formula & space group & system & method & remark & E$_{f}$ [eV] \\
\hline
CsC2O2 & C2/m & neutral Cs interstitial, 40-atom cell, from the pure elements & r2SCAN & - & 1.1 \\
NbPt7 & C2/m & neutral Nb-on-Pt antisite (next to 2 Nb and 10 Pt), 32-atom cell, Pt-rich & r2SCAN & - & 1.9 \\
In7GaAs7Sb & Cm & neutral In vacancy (site 4 of 5), 32-atom cell, from the pure elements & PBEsol & - & 2.9 \\
MnFeCo$_{2}$Ni$_{4}$ intermetallic & P4mm, #99 & neutral antisite Fe on the Mn sublattice, vs. pure elements, 32 atoms/cell & r2SCAN & - & 0.1 \\
C1 Sb3 Zr5 & P6$_{3}$/mcm, #193 & neutral O interstitial, vs. pure elements, 36 atoms/cell & LDA & doubtful: it includes the strain energy of another functional's geometry & -3.0 \\
cadmium hafnium tin oxide Cd$_{2}$HfSnO$_{6}$ & R3, #146 & neutral O-site vacancy (site 2 of 2), vs. pure elements, 30 atoms/cell & HSE06 & doubtful: it includes the strain energy of another functional's geometry & 4.1 \\
La$_{2}$Cu$_{4}$AlSn$_{3}$ intermetallic & P$\bar{4}$m2, #115 & neutral antisite Al on the La sublattice, vs. pure elements, 30 atoms/cell & MACE-MPA-0 (machine-learned potential) & - & 3.6 \\
As2 Ga1 In6 Sb5 & Cm, #8 & neutral As-site vacancy (next to 3 Ga and 1 In), vs. pure elements, 42 atoms/cell & HSE06 & doubtful: it includes the strain energy of another functional's geometry & 2.3 \\